Simulation summary

optB88-vdW//r2SCAN+rVV10 gives the reaction MoO2(acac)2 → C10H13MoO6* + H* (by C-H scission; MoO2(acac)2 = bis(acetylacetonato)dioxomolybdenum) at a full inhibitor layer of aniline (bound by aniline → C6H6N* + ½ H2; 2.6 per nm²), less one molecule per cell, on bare (110) face of molybdenum (1.54 nm² cell) (remark: not checked against measurements) a transition-state level, with the zero of energy at the separated reactants of -3.87 eV, a ΔE‡ (from the adsorbed state) of 1.23 eV, an ETS(inhibited) − ETS(uninhibited), each at its best site of 1.86 eV and an energy of the adsorbed products relative to the separated reactants of -4.74 eV. r2SCAN+rVV10 predicts that the reaction [C11H19O2]* + RuO4 → [C11H19O2]O2RuO2* at a full inhibitor layer of 2,2,6,6-tetramethyl-3,5-heptanedione (enol) (bound by Hthd + NH2* → C11H19O2* + NH3; 1.7 per nm²), less one molecule per cell, on amorphous Si3N4 with surface densities of 4.3 NH2 and 4.3 NH per nm² (1.16 nm² cell) (remark: not checked against measurements; its edge-sharing tetrahedra may be unusually reactive; one patch of a glass that a learned potential made; the reference layer relaxed to a lower form; the slab has a lower form) has a transition-state level, with the zero of energy at the separated reactants of -0.28 eV, a ΔE‡ (from the adsorbed state) of 0.51 eV and an energy of the adsorbed products relative to the separated reactants of -1.49 eV. r2SCAN+rVV10 gives the reaction F* + HfCl4 → Cl* + HfFCl3 on a-Al2O3 surface covered with fluorine at 7.2 atoms/nm² (1.11 nm² cell) (remark: this method missed its lab check on barriers; a higher saddle may lie on the way; a lower path may exist; one patch of a glass that a learned potential made; other bonds change too; the saddle may be that of another motion; the slab has a lower form) a transition-state level, with the zero of energy at the separated reactants of -0.73 eV. optB88-vdW//r2SCAN+rVV10 gives the reaction Mo(NtBu)2(NMe2)2 → Mo(NtBu)(NMe2)2* + NtBu* (Mo(NtBu)2(NMe2)2 = bis(tert-butylimido)bis(dimethylamido)molybdenum) at a full inhibitor layer of butanal (bound by butanal → C4H7O* + ½ H2; 4.0 per nm²), less one molecule per cell, on bare (110) face of tungsten (1.48 nm² cell) (remark: not checked against measurements; an unconfirmed saddle; its electronic state is in doubt) a transition-state level, with the zero of energy at the separated reactants of 1.19 eV, a ΔE‡ (from the adsorbed state) of 2.46 eV and an ETS(inhibited) − ETS(uninhibited), each at its best site of 5.69 eV. rev-vdW-DF2//r2SCAN+rVV10 predicts that the reaction [C3H8Si]H* + RuO4 → [C3H8Si]ORuO2(OH)* at a full inhibitor layer of (dimethylamino)trimethylsilane (bound by SiMe3(NMe2) + H* → SiC3H9* + C2H7N; 0.7 per nm²) on methylated a-SiO2 (SiOCH model) with 2.8 Si-CH3 and 1.4 OH per nm² (1.45 nm² cell) (remark: not checked against measurements; an unconfirmed saddle; one patch of a glass that a learned potential made; the slab may have a lower form) has a transition-state level, with the zero of energy at the separated reactants of 0.82 eV and a ΔE‡ (from the adsorbed state) of 1.30 eV. rev-vdW-DF2 on r2SCAN+rVV10 geometries predicts that the reaction Si-Si + HF → Si-F + H-Si of one molecule with one Si-Si bond in Si40C44H60 model of a-SiC:H at 42 at% H (at one 2.21 Å bond picked as typical, with the attacked Si bonded to 1 H, 2 C and 1 Si, and the leaving Si to 3 C and 1 Si at angles of 88°, 100° and 115° to the bond) (remark: barely checked against measurements; the glass is a bond-switching model; other bonds change too; probably about 0.2 eV too low, to judge by coupled cluster on molecules; the attacked bond doesn't fully break) has a barrier height ΔE‡ relative to the infinitely separated molecule and glass of 1.58 eV and an activation energy Ea from the lowest-energy pre-reaction state at the bond of 1.92 eV. optB88-vdW//r2SCAN+rVV10 gives the reaction Hf(NMe2)4 → C8H23HfN4* + H* (by C-H scission; Hf(NMe2)4 = tetrakis(dimethylamido)hafnium) at a full inhibitor layer of butanethiol (bound by BuSH → C4H9S* + ½ H2; 5.4 per nm²) on bare Pt(111) (1.67 nm² cell) (remark: not checked against measurements; a higher saddle may lie on the way; a surface atom is drawn up, over an unknown barrier; an unconfirmed saddle) a transition-state level, with the zero of energy at the separated reactants of 1.64 eV, a ΔE‡ (from the adsorbed state) of 2.45 eV and an ETS(inhibited) − ETS(uninhibited), each at its best site of 4.55 eV. rev-vdW-DF2//r2SCAN+rVV10 gives the reaction Hf(NMe2)4 → HfC8H24N4(H)* (in which the surface's O-H bond parts, with what it took from the surface in brackets; Hf(NMe2)4 = tetrakis(dimethylamido)hafnium) at a full inhibitor layer of methanesulfonic acid (bound by MeSO3H + OH* → CH3SO3* + H2O; 4.2 per nm²) on a-HfO2 with an OH site density of 6.7 sites/nm² (1.19 nm² cell) (remark: not checked against measurements; one patch of a glass that a learned potential made; other bonds change too) a transition-state level, with the zero of energy at the separated reactants of 1.00 eV, a ΔE‡ (from the adsorbed state) of 1.76 eV and an ETS(inhibited) − ETS(uninhibited), each at its best site of 2.87 eV. rev-vdW-DF2//r2SCAN+rVV10 predicts that the reaction [C5H7O2]* + Ta(NMe2)5 → NMe2* + [C5H7O2]Ta(NMe2)4* (Ta(NMe2)5 = pentakis(dimethylamido)tantalum) at a full inhibitor layer of acetylacetone (enol) (bound by Hacac → C5H7O2* + ½ H2; 2.7 per nm²), less one molecule per cell, on bare (111) face of copper (1.48 nm² cell) (remark: not checked against measurements; from a constrained structure, not a true saddle) has a transition-state level, with the zero of energy at the separated reactants of 0.09 eV and a ΔE‡ (from the adsorbed state) of 0.90 eV. r2SCAN on r2SCAN+rVV10 geometries predicts that the reaction P-O + H2 → P-H + H-O of one molecule with one P-O bond in BPSG with an atomic ratio B:P:Si = 3:2:14 (modeled as Si28B6P4O75) (at one 1.58 Å bond picked for a low transition state, with the attacked P bonded to 4 O, and the leaving O to 1 P and 1 Si at an angle of 122° to the bond) (remark: barely checked against measurements; the glass is a bond-switching model; probably about 0.2 eV too low, to judge by coupled cluster on molecules; the highest of 3 saddles; the H passes by way of another atom; a higher saddle may lie on the way) has a barrier height ΔE‡ relative to the infinitely separated molecule and glass of 1.07 eV and an activation energy Ea from the lowest-energy pre-reaction state at the bond of 1.04 eV. rev-vdW-DF2//r2SCAN+rVV10 gives the reaction HfCpCl3 → Hf(C5H5)Cl2* + Cl* (HfCpCl3 = trichloro(cyclopentadienyl)hafnium) at a full inhibitor layer of acetic acid (bound by AcOH → C2H3O2* + ½ H2; 7.6 per nm²), less one molecule per cell, on bare (0001) face of ruthenium (1.57 nm² cell) (remark: not checked against measurements; from a constrained structure, not a true saddle; the inhibitors move aside, over an unknown barrier) a transition-state level, with the zero of energy at the separated reactants of 2.79 eV, a ΔE‡ (from the adsorbed state) of 3.12 eV and an ETS(inhibited) − ETS(uninhibited), each at its best site of 5.17 eV. rev-vdW-DF2//r2SCAN+rVV10 predicts that the reaction [C4H9S]* + Ru(tmm)(CO)3 → [C4H9S]Ru(tmm)(CO)2* + CO (Ru(tmm)(CO)3 = tricarbonyl(trimethylenemethane)ruthenium) at a full inhibitor layer of butanethiol (bound by BuSH + OH* → C4H9S* + H2O; 3.1 per nm²), less one molecule per cell, on amorphous Ta2O5 with 4.7 OH per nm² (1.27 nm² cell) (remark: not checked against measurements; an unconfirmed saddle; one patch of a glass that a learned potential made; the slab has a lower form) has a transition-state level, with the zero of energy at the separated reactants of 1.17 eV and a ΔE‡ (from the adsorbed state) of 2.07 eV. r2SCAN on r2SCAN+rVV10 geometries gives the reaction Al-O + H2O → Al-OH + H-O of one molecule with one Al-O bond in Zr2Al2O7 glass (at one 1.82 Å bond picked as typical, with the attacked Al bonded to 5 O, and the leaving O to 1 Al and 2 Zr at angles of 108° and 136° to the bond) (remark: barely checked against measurements; a learned potential made the glass; other bonds change too; probably about 0.2 eV too low, to judge by coupled cluster on molecules; the search is unsure in glasses with a metal; the attacked bond doesn't fully break; a higher saddle may lie on the way) a barrier height ΔE‡ relative to the infinitely separated molecule and glass of 1.44 eV. rev-vdW-DF2//r2SCAN+rVV10 gives the reaction Ru(tmm)(CO)3 → Ru(tmm)(CO)2* + CO* (Ru(tmm)(CO)3 = tricarbonyl(trimethylenemethane)ruthenium) at a full inhibitor layer of thiophene (bound by thiophene → C4H3S* + ½ H2; 3.9 per nm²) on clean TiN(100) (1.78 nm² cell) (remark: not checked against measurements; from a constrained structure, not a true saddle; its electronic state is in doubt; the top may be a constrained point on the way into the layer) a transition-state level, with the zero of energy at the separated reactants of 1.28 eV, a ΔE‡ (from the adsorbed state) of 1.86 eV and an ETS(inhibited) − ETS(uninhibited), each at its best site of 1.58 eV.